{"compound": "rhombohedral RhS6Ti3", "space_group": "R-3", "method": "r2SCAN, with independent particles", "film extinction coefficient at 193 nm": 1.78, "n_film(193 nm)": 1.60}
{"compound": "triclinic CrMn3O16P4", "space_group": "P-1", "method": "r2SCAN+U", "max. atomic moment [μ_B]": 3.33, "μ_0M [T]": 0.66, "FM stabilisation energy against the most favourable competing order [meV per magnetic atom]": 1}
{"compound": "hexagonal Ni2SbTe", "space_group": "P-6m2", "method": "r2SCAN+rVV10", "enthalpy of formation [eV atom⁻¹]": -0.2}
{"compound": "scheelite-type rubidium pertechnetate", "space_group": "I41/a", "method": "DFT (r2SCAN)", "G-modulus [GPa]": 10, "Young's modulus [GPa]": 26}
{"compound": "scheelite-type potassium pertechnetate", "method": "DFT (r2SCAN)", "B_0 [GPa]": 25}
{"compound": "orthorhombic RbTbTe3Zn", "space_group": "Cmcm", "method": "r2SCAN+rVV10", "volume per atom [Å^3/atom]": 34}
{"compound": "Sr3Pt3Si", "space_group": "Pmmn", "method": "DFT (r2SCAN)", "G-modulus [GPa]": 18, "Young's modulus [GPa]": 47}
{"compound": "orthorhombic Na2S2Sn", "space_group": "Pbcn", "method": "r2SCAN+rVV10", "calculated electronic band gap [eV]": 2.4}
{"compound": "Zr2SiN", "space_group": "P63/mmc", "method": "linear response in PBEsol", "electron-phonon coupling constant λ": 0.59}
{"compound": "(012)-oriented orthorhombic Ag2BaMg10 surface", "space_group": "Fmmm", "method": "DFT (r2SCAN)", "surface energy γ [J/m^2]": 0.8}
{"compound": "cubic Be4O7Te", "space_group": "F-43m", "method": "hybrid DFT (HSE06)", "calculated E_g^dir [eV]": 3.53}
{"compound": "hexagonal Fe3IrNb2", "space_group": "P63/mmc", "method": "DFT (r2SCAN)", "magnetization M [μ_B/atom]": 0.0}